{"compound": "ZrS₂", "space_group": "P2₁/c", "system": "+0.75% strain applied along the [001] axis", "method": "DFT (PBEsol)", "atomic volume [Å^3/atom]": 20}
{"compound": "zinc-blende SnC", "space_group": "F-43m", "method": "WC", "remark": "doubtful: the pseudopotential, basis or grid may have caused an error", "theoretical band gap Eg [eV]": 1.2}
{"compound": "cubic CsSnBr₃", "space_group": "Pm-3m", "system": "under biaxial strain of +2.4% in the (111) plane", "method": "DFT-LDA", "theoretical min. direct gap [eV]": 0.342}
{"compound": "Be₃MgO₄", "space_group": "Pm", "method": "DFT (PBEsol)", "formation energy from the elements [eV per atom]": -2.7}